{"formula": "KNbO₃ crystallized in a perovskite lattice", "case": "(001)-oriented film under -2% biaxial strain, space group P4mm", "xc": "r2SCAN+rVV10", "remark": "not checked against measurements", "computed bandgap [eV]": 2.05}
{"formula": "non-polar orthorhombic (Pbcn) HfO2 with Sc on 6.25% of the cation sites, compensating vacancies on 1.56% of the O sites and uncompensated vacancies on 1.56% of the O sites", "case": "stress-free, one quasi-random Hf30Sc2O62 cell", "xc": "r2SCAN meta-GGA", "remark": "not checked against measurements", "computed bandgap (counting any defect levels) [eV]": 1.78}